Simulation summary

LAK ΔSCF on r2SCAN geometries run on amorphous InGaZnO4 with a low mass density of 5.53 g cm⁻³, O atom (neighbours Ga at 1.85 Å (which has 4 O), Zn at 1.96 Å (4 O), In at 2.18 Å (5 O), Ga at 2.34 Å (4 O); 2.41 Å from the defect) at an O vacancy holding one H (charge +1; as H on metal; the missing O was bonded to 1 In, 1 Ga and 2 Zn; nearest metals Ga at 1.9 Å, Zn at 2.0 Å, In at 2.3 Å, Zn at 2.6 Å and Ga at 3.5 Å) (remark: not checked against measurements; a learned potential made the glass; without the cell's charged background, about 0.2 eV higher per unit of positive charge) finished: core-level O 1s binding-energy shift (relative to its element's mean in the defect-free film) = 0.09 eV